When Zn5Cu7Ni14RbTe2 [P4mm, no. 99] is calculated with r²SCAN (remark: the magnetic order is undecided), the total magnetic moment per atom is 0.16 μB per atom.
We ran r²SCAN on molybdic oxide [P6_3cm, no. 185] and found that its total magnetic moment per atom is 0.00 μB per atom.
When Sb2SeS2 [Pnma, no. 62] is calculated with r2SCAN+rVV10, the total magnetic moment per atom is 0.00 μB per atom.
We ran r²SCAN on nickel monosilicide [Cmcm, no. 63] and found that its total magnetic moment per atom is 0.00 μB per atom.